Relaxed structures from a DFT study of these cases:
- C on Si's site with added F near the interface of SiO2 on the polar faces of 4H-SiC
- C on Si's site near the interface of SiO2 on the polar faces of 4H-SiC

They can include metastable forms and reference structures, such as a clean host or a free molecule. Learned potentials proposed many of the starting structures, and made any amorphous part.

A periodic cell (C92FH8O63Si119, charge -1), relaxed in r2SCAN:
283
Lattice="11.0972 0 0 -0.4268 11.089 0 -0.8096 0.6209 25.9901" pbc="T T T"
C 4.061 4.617 0.492
C 4.938 1.612 0.621
C 3.172 7.615 0.634
C 7.954 1.034 0.729
C 1.878 2.37 0.749
C 0.967 5.289 0.722
C 6.154 6.85 0.7
C 8.267 9.02 0.691
C 2.312 10.549 0.749
C 10.843 0.101 0.759
C 10.003 3.042 0.779
C 7.027 3.879 0.779
C 9.178 6.056 0.811
C 0.176 8.277 0.798
C 5.302 9.801 0.773
Si 3.625 2.88 1.211
Si 2.751 5.839 1.16
Si 6.588 2.163 1.342
Si 5.732 5.117 1.291
Si 7.848 7.312 1.345
Si 4.876 8.072 1.332
Si 1.89 8.806 1.335
Si 7.027 10.311 1.263
Si 4.03 11.029 1.346
Si 1.451 0.649 1.369
Si 0.597 3.567 1.376
Si 8.73 4.307 1.389
Si -0.232 6.573 1.431
Si 9.973 9.489 1.369
Si 9.626 1.356 1.487
C 3.609 2.885 3.149
C 2.739 5.829 3.123
C 6.582 2.141 3.231
C 5.717 5.099 3.193
C 7.865 7.306 3.23
C 4.869 8.059 3.216
C 1.892 8.792 3.224
C 7.023 10.301 3.188
C 4.024 11.024 3.229
C 1.454 0.658 3.25
C 9.588 1.379 3.325
C 0.603 3.597 3.258
C 8.723 4.345 3.264
C -0.234 6.558 3.286
C 9.986 9.509 3.253
Si 3.171 1.166 3.843
Si 5.296 3.374 3.837
Si 2.325 4.11 3.816
Si 4.436 6.326 3.822
Si 1.482 7.059 3.849
Si 6.582 8.558 3.835
Si 6.158 0.42 3.856
Si 0.195 1.885 3.918
Si 8.284 2.622 3.893
Si 10.431 4.832 3.896
Si 7.425 5.582 3.857
Si 9.569 7.792 3.886
Si 3.593 9.295 3.856
Si 0.606 10.015 3.87
Si 8.714 10.743 3.896
C 6.152 0.412 5.75
C 3.163 1.162 5.743
C 5.293 3.367 5.739
C 2.316 4.11 5.734
C 4.435 6.325 5.728
C 1.468 7.06 5.748
C 6.577 8.551 5.734
C 3.587 9.293 5.747
C 0.179 1.888 5.795
C 8.278 2.623 5.779
C 10.42 4.838 5.78
C 7.425 5.581 5.752
C 9.567 7.795 5.768
C 0.603 10.019 5.761
C 8.709 10.751 5.779
Si 1.462 0.656 6.395
Si 9.561 1.392 6.404
Si 6.566 2.133 6.391
Si 3.59 2.879 6.379
Si 0.61 3.615 6.401
Si 8.706 4.35 6.394
Si 5.712 5.09 6.369
Si 2.738 5.83 6.38
Si -0.244 6.567 6.389
Si 7.852 7.311 6.375
Si 4.864 8.055 6.362
Si 1.885 8.788 6.384
Si 9.995 9.522 6.392
Si 6.996 10.268 6.389
Si 4.014 11.018 6.377
C 4.858 8.056 8.242
C 1.455 0.658 8.28
C 9.555 1.394 8.286
C 6.561 2.13 8.282
C 3.585 2.873 8.273
C 0.601 3.616 8.293
C 8.704 4.348 8.278
C 5.708 5.087 8.257
C 2.727 5.83 8.271
C -0.254 6.568 8.274
C 7.848 7.312 8.254
C 1.877 8.787 8.269
C 9.993 9.526 8.267
C 6.989 10.271 8.266
C 4.006 11.018 8.264
Si 7.845 0.899 8.929
Si 4.856 1.643 8.935
Si 1.886 2.385 8.919
Si 9.985 3.115 8.923
Si 6.991 3.855 8.899
Si 3.998 4.597 8.908
Si 1.022 5.343 8.928
Si 9.128 6.079 8.899
Si 6.13 6.823 8.873
Si 3.16 7.558 8.912
Si 0.17 8.291 8.912
Si 8.276 9.046 8.888
Si 5.277 9.78 8.901
Si 2.308 10.511 8.907
Si -0.684 11.25 8.905
C 6.121 6.814 10.735
C 7.842 0.885 10.818
C 1.888 2.386 10.814
C 9.983 3.105 10.838
C 6.989 3.849 10.792
C 3.986 4.599 10.803
C 1.011 5.34 10.837
C 9.11 6.076 10.785
C 3.168 7.565 10.792
C 0.162 8.282 10.806
C 8.285 9.055 10.753
C 5.253 9.798 10.773
C 2.298 10.513 10.791
C -0.684 11.248 10.789
C 4.851 1.647 10.863
Si 1.449 0.653 11.405
Si 9.548 1.352 11.441
Si 6.584 2.12 11.449
Si 0.608 3.602 11.445
Si 8.691 4.354 11.391
Si 5.701 5.105 11.362
Si 2.733 5.863 11.445
Si -0.3 6.564 11.439
Si 7.794 7.362 11.361
Si 1.885 8.782 11.416
Si 9.977 9.523 11.41
Si 3.577 2.895 11.495
Si 4.926 8.084 11.459
Si 6.952 10.188 11.461
Si 3.994 10.986 11.466
C 5.688 5.113 13.211
C 7.683 7.49 13.202
C 6.525 8.58 13.166
C 1.456 0.655 13.257
C 8.589 4.481 13.301
C 2.731 5.895 13.348
C 4.991 8.103 13.341
C 1.876 8.794 13.288
C 9.98 9.52 13.291
C 6.922 10.131 13.33
C 9.561 1.324 13.372
C 6.592 2.116 13.382
C 0.606 3.582 13.352
C -0.365 6.565 13.376
C 3.987 10.972 13.385
C 3.582 2.915 13.462
Si 7.3 5.792 13.772
Si 8.326 2.598 13.869
Si 10.396 4.789 13.856
Si 4.498 6.375 13.913
Si 1.386 7.11 13.929
Si 9.404 7.844 13.908
Si 0.596 10.021 13.893
Si 6.13 0.34 13.984
Si 3.146 1.133 13.962
Si 0.2 1.825 13.983
Si 5.346 3.422 13.957
Si 2.269 4.203 14.038
Si 3.59 9.203 14.025
Si 8.631 10.646 13.969
C 9.112 3.928 14.868
F 7.275 5.865 15.378
H 1.251 7.181 15.379
O 4.677 6.142 15.53
O 9.214 7.941 15.514
O 0.65 10.192 15.534
O 6.003 0.52 15.582
O 2.938 1.018 15.587
O 0.415 1.629 15.635
O 5.593 3.67 15.56
O 1.962 4.489 15.643
O 3.329 8.942 15.63
O 8.63 10.48 15.601
H 8.565 4.434 15.654
Si 1.526 0.516 16.23
Si 8.396 9.056 16.416
Si 5.213 4.947 16.507
O 6.863 8.72 16.687
H 10.416 1.747 17.041
Si 6.262 0.917 17.124
Si 2.434 5.124 17.088
O 2.49 6.736 17.098
Si 3.18 8.226 17.111
O 7.502 1.968 17.222
O 3.9 4.513 17.357
O 4.938 1.684 17.689
O 6.259 5.294 17.68
O 4.656 8.15 17.695
O 9.188 9.03 17.837
O 1.254 11.478 17.821
O 10.042 1.539 17.908
O 6.186 10.692 17.935
O 2.147 9.078 18.029
Si 5.941 9.057 18.225
Si 8.658 2.227 18.329
O 1.542 4.555 18.316
O 8.84 3.842 18.45
O 9.124 6.502 18.695
Si 1.6 10.305 18.932
Si 8.628 8.03 18.993
O 7.034 8.17 19.116
Si 4.622 2.271 19.168
O 3.041 2.591 19.339
Si 5.924 5.108 19.287
O 5.468 3.58 19.539
Si 8.793 5.115 19.451
O 8.216 1.551 19.738
Si 1.925 3.698 19.654
O 5.064 9.519 19.676
O 0.23 10.048 19.745
H 4.923 6.054 19.769
O 7.318 5.267 20.098
O 2.702 10.644 20.071
O 5.119 1.142 20.198
O 0.572 2.991 20.199
O 9.295 8.49 20.387
Si 4.309 10.665 20.445
O 9.844 4.858 20.653
O 2.446 4.687 20.865
Si -0.876 9.712 20.865
Si 8.717 1.179 21.226
O 9.29 10.986 21.247
Si -0.475 3.595 21.29
O 9.587 2.456 21.741
O 1.068 6.724 21.779
O 4.704 10.558 22.043
O 7.415 0.951 22.186
Si 1.667 5.263 22.166
O -0.135 9.11 22.191
O 0.441 4.223 22.501
Si 0.217 7.663 22.787
Si 5.661 11.479 22.964
O 9.977 6.822 23.215
O 2.562 5.489 23.502
O 5.172 1.484 23.727
O 8.826 4.464 24.095
O 1.156 7.871 24.102
O 4.171 3.679 24.223
O 9.747 2.029 24.327
O 5.098 5.981 24.313
O 3.944 8.178 24.277
O 6.681 8.238 24.285
O 2.383 10.105 24.331
O 8.721 10.361 24.336
O 6.179 10.658 24.262
O -0.003 11.252 24.331
O 2.617 1.585 24.364
Si 9.592 5.88 24.462
Si 3.704 5.151 24.595
Si 4.101 2.165 24.702
Si 5.326 7.505 24.82
Si 2.451 8.553 24.776
Si 7.313 9.672 24.819
Si 1.498 11.316 24.892
Si 9.627 11.623 24.882
Si 8.778 3.124 25.037
O 7.412 2.155 25.318
O -0.1 5.641 25.286
O 8.55 6.758 25.355
H 0.98 3.003 25.644
H 6.25 4.489 25.675
H -0.656 8.85 25.693
H 4.468 10.431 25.669

A periodic cell (C92FH8O63Si119, charge -1), relaxed in r2SCAN:
283
Lattice="11.0972 0 0 -0.4268 11.089 0 -0.8096 0.6209 25.9901" pbc="T T T"
C 4.055 4.631 0.499
C 4.932 1.63 0.642
C 3.164 7.619 0.619
C 7.958 1.037 0.735
C 0.967 5.297 0.726
C 6.153 6.857 0.694
C 8.269 9.024 0.695
C 10.846 0.108 0.759
C 1.882 2.379 0.756
C 10.01 3.048 0.783
C 7.03 3.886 0.775
C 9.18 6.063 0.81
C 0.178 8.284 0.799
C 5.301 9.81 0.777
C 2.314 10.557 0.754
Si 3.624 2.894 1.232
Si 2.75 5.848 1.171
Si 6.594 2.171 1.349
Si 5.734 5.124 1.292
Si 7.849 7.316 1.348
Si 4.873 8.079 1.329
Si 1.891 8.813 1.339
Si 7.03 10.317 1.272
Si 1.455 0.658 1.376
Si 0.601 3.575 1.384
Si 8.734 4.314 1.391
Si -0.23 6.58 1.435
Si 9.977 9.495 1.374
Si 4.032 11.038 1.358
Si 9.63 1.362 1.495
C 2.748 5.837 3.126
C 6.594 2.148 3.236
C 3.619 2.895 3.159
C 5.728 5.106 3.193
C 7.873 7.313 3.231
C 4.877 8.065 3.213
C 1.903 8.798 3.225
C 7.032 10.307 3.192
C 4.035 11.031 3.235
C 1.465 0.666 3.253
C 9.599 1.386 3.329
C 0.614 3.605 3.261
C 8.733 4.352 3.264
C -0.226 6.565 3.287
C 9.995 9.516 3.254
Si 5.31 3.382 3.847
Si 2.336 4.118 3.825
Si 4.448 6.333 3.828
Si 6.592 8.564 3.841
Si 6.17 0.428 3.865
Si 3.184 1.173 3.852
Si 0.207 1.892 3.924
Si 8.296 2.63 3.9
Si 10.441 4.839 3.9
Si 7.436 5.589 3.862
Si 1.491 7.066 3.854
Si 9.578 7.798 3.89
Si 3.606 9.301 3.862
Si 0.617 10.022 3.873
Si 8.725 10.75 3.903
C 3.186 1.167 5.748
C 5.315 3.376 5.747
C 2.335 4.114 5.735
C 4.456 6.332 5.731
C 1.485 7.065 5.748
C 6.595 8.558 5.738
C 3.609 9.298 5.75
C 6.172 0.42 5.757
C 0.198 1.892 5.796
C 8.297 2.633 5.783
C 10.438 4.843 5.78
C 7.443 5.59 5.755
C 9.583 7.802 5.77
C 0.622 10.025 5.759
C 8.726 10.758 5.782
Si 1.485 0.662 6.396
Si 9.579 1.4 6.409
Si 6.588 2.141 6.403
Si 3.613 2.885 6.386
Si 0.63 3.619 6.401
Si 8.726 4.36 6.403
Si 5.735 5.101 6.383
Si 2.759 5.834 6.381
Si -0.227 6.571 6.391
Si 7.87 7.319 6.384
Si 4.885 8.06 6.372
Si 1.906 8.794 6.383
Si 10.014 9.529 6.396
Si 7.015 10.275 6.399
Si 4.038 11.021 6.391
C 1.489 0.665 8.274
C 9.579 1.404 8.288
C 6.591 2.137 8.294
C 3.619 2.878 8.276
C 0.628 3.618 8.286
C 8.729 4.361 8.287
C 5.74 5.099 8.271
C 2.755 5.83 8.262
C -0.232 6.571 8.271
C 7.872 7.322 8.263
C 4.884 8.058 8.251
C 1.904 8.793 8.258
C 10.019 9.535 8.268
C 7.014 10.277 8.277
C 4.041 11.018 8.278
Si 7.874 0.904 8.938
Si 4.888 1.646 8.949
Si 1.919 2.391 8.917
Si 10.014 3.128 8.925
Si 7.02 3.863 8.918
Si 4.032 4.603 8.915
Si 1.052 5.344 8.918
Si 9.149 6.094 8.913
Si 6.16 6.836 8.905
Si 3.181 7.558 8.905
Si 0.201 8.294 8.9
Si 8.303 9.053 8.897
Si 5.31 9.774 8.928
Si 2.339 10.514 8.91
Si -0.651 11.265 8.898
C 7.884 0.901 10.841
C 1.932 2.396 10.806
C 10.017 3.125 10.829
C 7.025 3.857 10.809
C 4.033 4.604 10.805
C 1.046 5.336 10.81
C 9.138 6.096 10.81
C 6.162 6.845 10.777
C 3.177 7.555 10.77
C 0.2 8.282 10.777
C 8.319 9.071 10.764
C 5.314 9.77 10.811
C 2.342 10.512 10.79
C -0.636 11.274 10.767
C 4.893 1.643 10.873
Si 1.5 0.664 11.401
Si 9.609 1.379 11.447
Si 0.646 3.607 11.435
Si 8.726 4.367 11.417
Si 5.743 5.122 11.392
Si 2.758 5.851 11.443
Si -0.243 6.566 11.428
Si 7.856 7.381 11.41
Si 1.91 8.782 11.415
Si 10.046 9.545 11.38
Si 6.616 2.132 11.478
Si 3.621 2.9 11.5
Si 4.876 8.052 11.511
Si 7.019 10.245 11.465
Si 4.039 10.975 11.485
C 5.735 5.125 13.239
C 10.12 9.569 13.212
C 1.524 0.683 13.251
C 9.652 1.374 13.349
C 0.647 3.581 13.332
C 8.627 4.508 13.316
C 2.742 5.832 13.331
C -0.251 6.55 13.334
C 7.884 7.535 13.273
C 4.782 8.01 13.303
C 1.886 8.798 13.28
C 7.079 10.196 13.341
C 6.641 2.108 13.417
C 4.029 10.955 13.393
C 3.634 2.917 13.463
Si 10.455 4.804 13.839
Si 7.337 5.853 13.792
Si 8.393 2.606 13.869
Si 4.478 6.367 13.886
Si 1.455 7.09 13.898
Si 9.607 7.893 13.856
Si 0.673 10.048 13.858
Si 8.778 10.649 13.918
Si 3.209 1.138 13.957
Si 0.257 1.85 13.965
Si 5.394 3.431 13.969
Si 2.291 4.185 14.02
C 7.519 8.857 14.037
Si 3.598 9.152 13.995
Si 5.756 11.385 13.975
C 9.162 3.959 14.857
H 1.315 7.148 15.346
F 7.32 5.892 15.401
O 7.044 8.675 15.4
O 4.629 6.133 15.529
O 9.649 7.949 15.496
O 0.715 10.219 15.509
O 6.042 0.382 15.586
O 2.984 1.049 15.59
O 0.449 1.662 15.628
O 5.598 3.662 15.591
O 1.959 4.47 15.632
H 8.623 4.463 15.648
O 3.317 8.912 15.634
O 8.868 10.617 15.577
Si 8.541 9.056 16.012
Si 1.556 0.549 16.197
Si 5.173 4.95 16.495
Si 6.215 0.72 17.134
H 10.377 1.692 17.052
Si 2.4 5.103 17.074
O 2.429 6.72 17.134
Si 3.076 8.219 17.083
O 7.453 1.752 17.278
O 3.87 4.502 17.368
O 8.7 8.969 17.616
O 4.891 1.462 17.729
O 6.2 5.336 17.682
O 4.531 8.157 17.783
O 1.239 11.509 17.803
O 10.024 1.554 17.944
O 6.058 10.399 17.891
O 2.093 9.094 18.046
Si 8.598 2.163 18.339
O 1.502 4.537 18.305
O 8.687 3.791 18.428
O 8.946 6.483 18.638
Si 5.568 9.04 18.63
Si 8.385 7.996 18.849
Si 1.491 10.323 18.906
O 6.777 8.049 19.032
Si 4.568 2.208 19.132
O 3.003 2.579 19.3
Si 5.856 5.046 19.264
O 5.489 3.48 19.42
Si 8.686 5.08 19.414
Si 1.884 3.682 19.637
O 0.078 10.035 19.629
O 8.152 1.498 19.753
H 4.807 5.91 19.799
O 4.852 9.513 19.993
O 7.23 5.232 20.109
O 2.516 10.666 20.141
O 0.534 2.972 20.193
O 9.06 8.591 20.188
O 4.997 1.139 20.264
O 9.794 4.843 20.57
Si 4.067 10.748 20.648
Si 10.081 9.693 20.762
O 2.418 4.649 20.863
Si 8.659 1.174 21.244
Si -0.528 3.598 21.258
O 9.229 10.981 21.263
O 9.521 2.47 21.722
O 1.048 6.709 21.741
O -0.264 9.024 22.042
O 7.344 0.934 22.189
Si 1.636 5.25 22.154
O 4.51 10.671 22.211
O 0.381 4.236 22.468
Si 0.181 7.648 22.735
Si 5.618 11.524 23.047
O 9.962 6.797 23.197
O 2.516 5.501 23.497
O 5.219 1.569 23.825
O 1.13 7.934 24.027
O 8.83 4.461 24.101
O 4.106 3.699 24.221
O 9.765 2.033 24.318
O 5.069 5.989 24.304
O 3.928 8.178 24.264
O 6.67 8.245 24.278
O 2.388 10.119 24.335
O 8.706 10.375 24.331
O 6.16 10.653 24.287
O -0.003 11.236 24.331
O 2.619 1.584 24.366
Si 9.591 5.879 24.467
Si 3.666 5.175 24.598
Si 4.076 2.202 24.747
Si 5.313 7.51 24.817
Si 2.432 8.56 24.758
Si 7.309 9.672 24.83
Si 1.497 11.319 24.903
Si 9.629 11.625 24.885
Si 8.796 3.122 25.046
O 7.444 2.139 25.325
O -0.093 5.668 25.283
O 8.547 6.763 25.351
H 0.99 3.014 25.651
H 6.253 4.493 25.671
H -0.653 8.856 25.694
H 4.464 10.443 25.675

A periodic cell (C92FH8O63Si119, charge -1), relaxed in r2SCAN:
283
Lattice="11.0972 0 0 -0.4268 11.089 0 -0.8096 0.6209 25.9901" pbc="T T T"
C 4.059 4.641 0.499
C 4.934 1.641 0.646
C 3.167 7.629 0.615
C 7.963 1.047 0.735
C 0.972 5.307 0.726
C 6.157 6.868 0.692
C 8.275 9.033 0.697
C 10.851 0.117 0.762
C 1.886 2.39 0.758
C 10.015 3.059 0.785
C 7.035 3.897 0.773
C 9.185 6.073 0.812
C 0.182 8.294 0.798
C 5.304 9.822 0.78
C 2.318 10.567 0.756
Si 3.627 2.906 1.234
Si 2.754 5.859 1.171
Si 6.599 2.182 1.348
Si 5.739 5.135 1.29
Si 7.854 7.326 1.349
Si 4.877 8.09 1.327
Si 1.896 8.823 1.338
Si 7.035 10.327 1.272
Si 1.46 0.669 1.378
Si 0.607 3.586 1.386
Si 8.739 4.324 1.393
Si -0.224 6.591 1.435
Si 9.983 9.505 1.376
Si 4.036 11.049 1.36
Si 9.634 1.372 1.496
C 2.755 5.85 3.126
C 6.601 2.161 3.233
C 3.625 2.908 3.16
C 5.734 5.119 3.191
C 7.88 7.325 3.23
C 4.884 8.077 3.211
C 1.91 8.81 3.224
C 7.04 10.32 3.191
C 4.041 11.044 3.236
C 1.472 0.678 3.255
C 9.607 1.398 3.33
C 0.622 3.618 3.263
C 8.741 4.364 3.264
C -0.217 6.578 3.287
C 10.004 9.528 3.256
Si 5.317 3.395 3.845
Si 2.343 4.133 3.827
Si 4.455 6.346 3.826
Si 6.599 8.577 3.838
Si 6.178 0.44 3.862
Si 3.191 1.187 3.853
Si 0.215 1.905 3.925
Si 8.305 2.643 3.9
Si 10.449 4.852 3.901
Si 7.444 5.601 3.861
Si 1.499 7.079 3.855
Si 9.587 7.81 3.89
Si 3.613 9.314 3.86
Si 0.626 10.034 3.875
Si 8.734 10.762 3.902
C 3.195 1.183 5.747
C 5.324 3.39 5.742
C 2.345 4.133 5.739
C 4.465 6.348 5.729
C 6.605 8.573 5.735
C 3.618 9.312 5.748
C 6.182 0.434 5.752
C 0.209 1.908 5.797
C 8.308 2.646 5.78
C 10.448 4.858 5.78
C 7.452 5.604 5.751
C 1.496 7.08 5.751
C 9.594 7.815 5.768
C 0.635 10.038 5.762
C 8.738 10.772 5.781
Si 1.495 0.677 6.398
Si 9.59 1.415 6.411
Si 6.598 2.155 6.399
Si 3.623 2.902 6.386
Si 0.64 3.636 6.405
Si 8.736 4.374 6.4
Si 5.744 5.114 6.377
Si 2.77 5.853 6.387
Si -0.216 6.586 6.394
Si 7.881 7.332 6.379
Si 4.896 8.076 6.367
Si 1.919 8.807 6.388
Si 10.026 9.542 6.394
Si 7.027 10.292 6.394
Si 4.048 11.037 6.384
C 4.901 8.079 8.249
C 1.5 0.68 8.274
C 9.594 1.42 8.287
C 6.601 2.152 8.284
C 3.627 2.897 8.272
C 0.64 3.637 8.288
C 8.739 4.376 8.277
C 5.748 5.114 8.261
C 2.771 5.855 8.276
C -0.217 6.588 8.276
C 7.886 7.338 8.256
C 1.923 8.807 8.271
C 10.034 9.547 8.263
C 7.03 10.296 8.271
C 4.052 11.035 8.269
Si 7.887 0.927 8.937
Si 4.897 1.664 8.944
Si 1.928 2.407 8.918
Si 10.021 3.146 8.93
Si 7.03 3.877 8.909
Si 4.044 4.618 8.916
Si 1.066 5.361 8.924
Si 9.162 6.104 8.91
Si 6.174 6.847 8.883
Si 3.21 7.581 8.916
Si 0.215 8.312 8.907
Si 8.319 9.071 8.886
Si 5.326 9.8 8.91
Si 2.353 10.535 8.91
Si -0.639 11.275 8.902
C 7.896 0.927 10.836
C 1.937 2.411 10.804
C 10.02 3.148 10.824
C 7.026 3.873 10.781
C 4.044 4.622 10.808
C 1.07 5.359 10.819
C 9.148 6.108 10.8
C 6.173 6.854 10.755
C 3.227 7.587 10.819
C 0.224 8.303 10.789
C 8.33 9.087 10.753
C 5.33 9.805 10.799
C 2.359 10.533 10.788
C -0.628 11.275 10.767
C 4.9 1.661 10.853
Si 1.502 0.68 11.398
Si 0.645 3.621 11.439
Si 5.762 5.12 11.384
Si -0.234 6.577 11.424
Si 7.865 7.385 11.361
Si 1.934 8.816 11.419
Si 10.047 9.556 11.394
Si 7.037 10.282 11.438
Si 9.623 1.408 11.458
Si 6.624 2.165 11.494
Si 3.63 2.91 11.497
Si 8.712 4.365 11.455
Si 2.783 5.868 11.451
Si 4.944 8.095 11.464
Si 4.05 11.015 11.482
C 1.533 0.677 13.247
C 5.767 5.142 13.238
C 7.751 7.555 13.223
C 9.684 1.313 13.308
C 0.661 3.602 13.326
C 8.679 4.649 13.267
C 2.806 5.914 13.349
C -0.233 6.575 13.324
C 1.963 8.82 13.287
C 10.074 9.525 13.259
C 7.004 10.143 13.329
C 6.634 2.138 13.368
C 5.112 8.146 13.411
C 4.054 10.997 13.398
C 3.639 2.943 13.457
Si 10.425 4.798 13.834
Si 7.396 5.832 13.782
Si 9.572 7.829 13.811
C 6.694 8.632 13.808
Si 0.244 1.85 13.93
Si 5.428 3.425 13.948
Si 4.572 6.379 13.927
Si 1.465 7.132 13.904
Si 0.671 10.048 13.872
Si 8.744 10.724 13.934
Si 6.214 0.395 14.018
Si 3.205 1.165 13.956
Si 2.31 4.211 14.016
Si 3.655 9.251 14.041
Si 8.326 2.106 14.394
C 8.997 3.87 14.621
H 1.304 7.207 15.349
O 6.846 8.607 15.259
F 7.336 5.909 15.395
O 9.419 7.82 15.438
H 8.567 4.356 15.487
O 0.716 10.215 15.519
O 2.956 1.073 15.586
O 0.409 1.651 15.606
O 5.579 3.671 15.583
O 1.979 4.496 15.625
O 4.684 6.173 15.558
O 8.786 10.377 15.55
O 5.481 11.43 15.624
O 3.37 8.928 15.654
Si 8.32 8.892 15.988
Si 1.528 0.569 16.191
Si 5.188 4.946 16.506
H 10.221 1.638 16.976
Si 2.393 5.122 17.073
O 2.403 6.742 17.116
Si 3.072 8.228 17.101
Si 6.104 0.664 17.175
O 7.263 1.751 17.416
O 3.867 4.537 17.37
O 8.412 8.792 17.572
O 6.203 5.322 17.708
O 1.629 0.438 17.799
O 4.745 1.336 17.779
O 4.509 8.105 17.825
O 9.892 1.466 17.871
O 5.998 10.337 17.92
O 2.103 9.129 18.048
O 1.489 4.561 18.302
Si 8.512 2.113 18.36
O 8.657 3.734 18.488
O 8.848 6.426 18.709
Si 5.5 9.009 18.707
Si 8.259 7.921 18.91
Si 1.46 10.346 18.902
Si 4.488 2.164 19.146
O 6.672 8.014 19.214
O 2.933 2.566 19.298
Si 5.803 4.996 19.274
O 5.431 3.43 19.369
Si 8.615 5.015 19.477
Si 1.838 3.689 19.632
O 0.035 10.028 19.589
O 8.143 1.44 19.79
H 4.746 5.853 19.801
O 4.734 9.512 20.024
O 9.033 8.598 20.145
O 0.475 2.996 20.172
O 7.153 5.148 20.163
O 2.44 10.694 20.175
O 4.926 1.152 20.327
O 9.721 4.824 20.64
Si 10.063 9.676 20.742
Si 3.989 10.76 20.696
O 2.396 4.63 20.866
Si 8.651 1.137 21.277
Si -0.561 3.582 21.285
O 9.224 10.948 21.294
O 1.04 6.685 21.74
O 9.515 2.432 21.751
O -0.263 8.997 22.002
O 7.331 0.902 22.212
Si 1.624 5.229 22.163
O 4.472 10.664 22.248
O 0.372 4.213 22.481
Si 0.184 7.64 22.726
Si 5.598 11.513 23.067
O 9.961 6.802 23.199
O 2.51 5.491 23.5
O 5.218 1.573 23.84
O 1.139 7.944 24.009
O 8.833 4.469 24.102
O 4.114 3.707 24.225
O 9.779 2.047 24.329
O 5.065 5.999 24.3
O 3.931 8.191 24.261
O 6.677 8.248 24.276
O 2.388 10.129 24.335
O 8.698 10.393 24.331
O 6.143 10.646 24.308
O -0.003 11.238 24.334
O 2.616 1.596 24.369
Si 9.593 5.886 24.471
Si 3.666 5.181 24.599
Si 4.074 2.212 24.754
Si 5.316 7.519 24.814
Si 2.434 8.57 24.753
Si 7.31 9.677 24.835
Si 1.497 11.329 24.905
Si 9.631 11.635 24.889
Si 8.802 3.132 25.049
O 7.452 2.146 25.325
O -0.089 5.679 25.283
O 8.551 6.772 25.353
H 0.994 3.025 25.653
H 6.259 4.505 25.669
H -0.649 8.866 25.693
H 4.465 10.455 25.678
